stibnite Sb2S3 [Pnma], I on S's site, on the 4c site with 3 Sb neighbours at a mean 2.63 Å | r2SCAN+rVV10 | Bader charge of the I atom in charge state +1: -0.34 e | Bader charge of the I atom in charge state -1: -0.39 e